DFT results

Q: What does strained cells' stresses (r2SCAN+rVV10) give for AgZnAuSiTe4 (I-4) (temperature: 300, bands: hse06, carriers: electrons, doping: 19)?
A: The longitudinal modulus used as AMSET input is 80 GPa.

Q: What does strained cells' stresses (r2SCAN) give for Ca3Hg3Sb4 (I-43d, cubic) (temperature: 300, bands: hse06, carriers: electrons, doping: 19)?
A: The longitudinal modulus used as AMSET input is 68 GPa.

Q: What does strained cells' stresses (r2SCAN) give for Ga3PTe3 (Cc, monoclinic) (temperature: 900, bands: hse06, carriers: holes, doping: 19)?
A: The longitudinal modulus used as AMSET input is 77 GPa.

Task: estimate the strained cells' stresses (r2SCAN) result for LiNbTcBi (F-43m, cubic) (temperature: 300, bands: hse06, carriers: holes, doping: 19).
Answer: longitudinal modulus used as AMSET input 216 GPa

Task: estimate the strained cells' stresses (r2SCAN+rVV10) result for Ga2Te3 (Cc, monoclinic).
Answer: longitudinal modulus used as AMSET input 57 GPa

Task: estimate the strained cells' stresses (r2SCAN+rVV10) result for Sb2TeS2 (Pnma, orthorhombic) (temperature: 900, bands: hse06, carriers: holes, doping: 19).
Answer: longitudinal modulus used as AMSET input 34 GPa

Q: What does strained cells' stresses (r2SCAN+rVV10) give for Sr2BiI (R-3m, rhombohedral) (temperature: 900, bands: hse06, carriers: electrons, doping: 19)?
A: The longitudinal modulus used as AMSET input is 44 GPa.

Task: estimate the strained cells' stresses (r2SCAN) result for ordered SnTe0.5S0.5 (Pmn2_1, orthorhombic) (temperature: 900, bands: hse06, carriers: holes, doping: 19).
Answer: longitudinal modulus used as AMSET input 41 GPa

Task: estimate the strained cells' stresses (r2SCAN) result for MoSI (F-43m, cubic) (temperature: 900, bands: hse06, carriers: electrons, doping: 19).
Answer: longitudinal modulus used as AMSET input 94 GPa

Q: What does strained cells' stresses (r2SCAN+rVV10) give for Te5S (C2) (temperature: 300, bands: hse06, carriers: electrons, doping: 19)?
A: The longitudinal modulus used as AMSET input is 42 GPa.

Q: What does strained cells' stresses (r2SCAN) give for cubic perovskite LiBaH3 (temperature: 900, bands: hse06, carriers: holes, doping: 19)?
A: The longitudinal modulus used as AMSET input is 94 GPa.

Q: What does strained cells' stresses (r2SCAN) give for ordered Sn0.5Ge0.5Te (Cm, monoclinic) (temperature: 900, bands: hse06, carriers: holes, doping: 19)?
A: The longitudinal modulus used as AMSET input is 57 GPa.

Task: estimate the strained cells' stresses (r2SCAN+rVV10) result for ordered In0.25Ga0.25Al0.5Sb (I-4, tetragonal) (temperature: 900, bands: hse06, carriers: electrons, doping: 19).
Answer: longitudinal modulus used as AMSET input 94 GPa

Q: What does strained cells' stresses (r2SCAN+rVV10) give for BaCa3Se4 (R-3m) (temperature: 300, bands: hse06, carriers: holes, doping: 19)?
A: The longitudinal modulus used as AMSET input is 92 GPa.

Task: estimate the strained cells' stresses (r2SCAN) result for SiTe2 (Fdd2, orthorhombic) (temperature: 900, bands: hse06, carriers: electrons, doping: 19).
Answer: longitudinal modulus used as AMSET input 26 GPa

Task: estimate the strained cells' stresses (r2SCAN) result for Pb3O4 (P42/mbc).
Answer: longitudinal modulus used as AMSET input 61 GPa